compound & space group & system & theory & result \\
\hline
NiCo₅Rh & R3m & - & r2SCAN & density of states within about 0.2 eV of the Fermi level 0.885 states/eV per atom; spin polarisation near the Fermi level -67.70 %; largest spin moment on one atom 2.048 μB \\
Cr₂Ti₂C₃ & R3̄m & (101̄1)-oriented surface, 5.1-Å-thick slab & PBEsol & density of states within about 0.2 eV of the Fermi level 0.669 states/eV per atom; spin polarisation near the Fermi level -10.11 %; largest spin moment on one atom 0.915 μB \\
Al₃PdCo₂ & P4/mmm & (110)-oriented surface, 7.9-Å-thick slab & r2SCAN & density of states within about 0.2 eV of the Fermi level 0.324 states/eV per atom; spin polarisation near the Fermi level -15.64 %; largest spin moment on one atom 1.179 μB \\
SnAg₂BeTe₄ & I4̄2m & - & r2SCAN & density of states within about 0.2 eV of the Fermi level 0.097 states/eV per atom \\